DFT results

Q: What does r²SCAN+SOC give for orthorhombic Cu<sub>3</sub>Ge ((001) plane strained biaxially by +0.75%)?
A: The electronic DOS in a window of about ±0.2 eV centered on the Fermi energy is 0.259 states/eV per atom, the energy relative to the unstrained structure is 0.664 meV atom⁻¹ and the mean in-plane normal stress in the tension-positive convention is 1.286 GPa.

Task: estimate the vdW-DF-C09 result for tetragonal La-Rh-Au compound LaRhAu<sub>2</sub> (space group I4/mmm).
Answer: electronic DOS in a window of about ±0.2 eV centered on the Fermi energy 0.201 states/eV per atom, average band velocity magnitude at E<sub>F</sub> 6.868 10⁵ m/s, G<sub>VRH</sub> 45.99 GPa, modulus of elasticity (Hill average) 124.6 GPa, stiffness matrix element C11 179.4 GPa and stiffness matrix element C12 147.4 GPa

Q: What does BLYP give for cubic Ir-Ni compound IrNi<sub>3</sub> (space group Pm-3m)?
A: The electronic DOS in a window of about ±0.2 eV centered on the Fermi energy is 1.752 states/eV per atom.

Q: What does hybrid DFT (HSE06) give for monoclinic rhodium copper telluride (RhCuTe<sub>4</sub>) (space group P2/m) (-1.6% [100] uniaxial strain)?
A: The electronic DOS in a window of about ±0.2 eV centered on the Fermi energy is 0.238 states/eV per atom.

Task: estimate the SCAN+rVV10 result for monoclinic AuAsTe<sub>4</sub> (space group C2/m) (at a pressure of 6 GPa).
Answer: electronic DOS in a window of about ±0.2 eV centered on the Fermi energy 0.409 states/eV per atom

Task: estimate the DFT (r2SCAN) result for tetragonal Y-Ru-Pd compound Y<sub>4</sub>Ru<sub>3</sub>Pd (space group P4/mmm).
Answer: electronic DOS in a window of about ±0.2 eV centered on the Fermi energy 0.497 states/eV per atom

Task: estimate the DFT-LDA result for cubic Ti-V-Mo-Ru compound TiVMoRu (space group F-43m) (in the unit cell of TiVMoCo).
Answer: electronic DOS in a window of about ±0.2 eV centered on the Fermi energy 0.681 states/eV per atom and average band velocity magnitude at E<sub>F</sub> 4.498 10⁵ m/s

Task: estimate the DFT (r2SCAN) result for TlPd5As (space group P4/mmm).
Answer: electronic DOS in a window of about ±0.2 eV centered on the Fermi energy 0.157 states/eV per atom

Task: estimate the N12 result for trigonal platinum iridium nickel silicide (PtIrNi<sub>2</sub>Si<sub>2</sub>) (space group P3m1) (remark: doubtful: it relaxed to a cell whose proportions differ from the given one's by over 8%).
Answer: electronic DOS in a window of about ±0.2 eV centered on the Fermi energy 0.465 states/eV per atom

Task: estimate the r²SCAN+rVV10 result for monoclinic Ta-Cr compound Ta<sub>5</sub>Cr (space group C2/m) (-2% [001] uniaxial strain).
Answer: electronic DOS in a window of about ±0.2 eV centered on the Fermi energy 1.148 states/eV per atom, energy relative to the unstrained structure 4.111 meV atom⁻¹ and longitudinal stress in uniaxial tension (+) or compression (−) -3.830 GPa

Task: estimate the DFT-LDA result for orthorhombic Mo-Al compound MoAl (space group Pmma).
Answer: electronic DOS in a window of about ±0.2 eV centered on the Fermi energy 0.576 states/eV per atom and average band velocity magnitude at E<sub>F</sub> 5.351 10⁵ m/s

Task: estimate the TM result for hexagonal Sc-Pt-Ga compound ScPt<sub>2</sub>Ga (space group P6<sub>3</sub>/mmc).
Answer: electronic DOS in a window of about ±0.2 eV centered on the Fermi energy 0.579 states/eV per atom